According to DFT-r2SCAN, interstitial N at the 90° Shockley partial in Ge in Fd-3m (Burgers vector 1/6⟨112⟩, line along ⟨110⟩, glide plane (111), core structure: glide set, with the double-period reconstruction, one defect per 16.1 Å of line) has a nearest-neighbor distance of N at the dislocation core, charge state -1 of 1.89 Å, a q_Löwdin(N) at the dislocation core, defect charge q = -1 of -0.79 e, a core-centre distance of the minimum-energy site, charge -1 of 1.2 Å and a percentage excess in Voronoi volume, in the pristine core, at its preferred site in charge state -1 of 2.2 %. According to DFT-r2SCAN, N on As's site at the As core of the 30° Shockley partial in GaAs in F-43m (Burgers vector 1/6⟨112⟩, line along ⟨110⟩, glide plane (111), core structure: glide set, with its core atoms paired along the line, one defect per 16.0 Å of line) has a nearest-neighbor distance of N at the dislocation core, charge state -2 of 1.89 Å, a q_Löwdin(N) at the dislocation core, defect charge q = -2 of -0.81 e, a core-centre distance of the minimum-energy site, charge -2 of 1.1 Å and a percentage excess in Voronoi volume, in the pristine core, at its preferred site in charge state -2 of 5.3 %. According to DFT-r2SCAN, N substituting for Si at the Si core of a 30° Shockley partial in silicon carbide in F4̄3m (Burgers vector 1/6⟨112⟩, line along ⟨110⟩, glide plane (111), core structure: glide set, with its core atoms paired along the line, one defect per 12.3 Å of line) has a nearest-neighbor distance of N in bulk, q = +1 of 1.68 Å and a net charge on the nitrogen atom from Löwdin population analysis, for the bulk defect with total charge +1 of 0.04 e.